| Crystal | Case | Theory | Remark | Lower bound on the transition state's imaginary frequency [cm-1] |
|---|---|---|---|---|
| Si(100)-(2×1), with one F on each dimer atom | etch step F2(g) → F (on a further Si) + F (on a further Si and its neighbour Si), with the surface's Si-Si parted (the first reaction of F2 near the C-Si dimer bond of (*Si)2(*SiF)CF; C in place of the reacting Si atom), 1.18 nm² cell | r²SCAN+rVV10 | so low a frequency is only rough | 120 |